DFT results

a-In–Ga–Zn–O with cation ratio In:Ga:Zn = 1:3:2, O atom (neighbours Ga at 1.85 Å (which has 4 O), Ga at 1.90 Å (4 O), Zn at 2.19 Å (5 O), Ga at 2.26 Å (5 O); 3.11 Å from the defect) at an O vacancy holding one H (charge -1; as H on metal; the missing O was bonded to 1 Ga and 3 Zn; nearest metals Ga at 1.6 Å, Zn at 1.6 Å, Ga at 2.0 Å, Ga at 3.2 Å and Ga at 3.3 Å) by HSE06 on r²SCAN geometries (remark: such values missed their lab check; a learned potential made the glass; it may ionize in a larger cell; metals trap two of the electrons, and in HSE06 such forms are almost never as stable as charge +1) -> electric quadrupole coupling constant C_Q of the O-17 nucleus 4.48 MHz, η$_{Q}$ 0.74
baddeleyite-type hafnia, substitutional molybdenum on the hafnium site (MoHf), charge -1, spin 3/2, about C1 symmetry, nucleus: Mo with 6 O at 2.02 to 2.24 Å, part of the defect and with the most spin by DD-PBE0 on HSE06 geometries -> net spin within the atom's Voronoi cell 2.433 electrons
O$_{3}$ on clean Cu$_{2}$O(111), molecularly adsorbed at 0.81 per nm² by RPBE-D3//r²SCAN+rVV10 (remark: the gap nearly closes, so it's sensitive to the cell and method; distant slab atoms move, so it may depend on the cell's size; the surface is metastable, as it has a lower form) -> binding energy to the surface (negative if bound) -1.68 eV
a-HfO$_{2}$/a-SiO$_{2}$ between TiN(001) electrodes with 1.7 extra O atoms per nm², N atom (bonded to 5 Ti at 2.07 to 2.19 Å and 1 La at 2.85 Å; bonded to the added La; in the electrode's outer plane against the amorphous HfO2) at La on Hf's site (2.9 Å into the amorphous HfO2 from the electrode's outer plane) in a stack by PBEsol ΔSCF on r²SCAN geometries (remark: atoms' shifts narrowly missed their lab check; one small model of the interface; includes a wider rearrangement of the stack) -> defect-induced shift in the N 1s binding energy of the same atom -0.06 eV, initial-state contribution to the N 1s core-level shift relative to the same atom without the defect -0.01 eV, contribution of final-state screening to the nitrogen 1s XPS shift compared with the same atom without the defect -0.05 eV